We ran MS1 on the (101) tetragonal Br2 Cl4 K2 S1 surface (I4/m) (17.0 Å film) and found that its electron affinity is 4.05 eV. We ran PBEsol on the (11-20) surface of HgZnSeTe (P3m1) (10.7 Å film) and found that its electron affinity is 4.34 eV.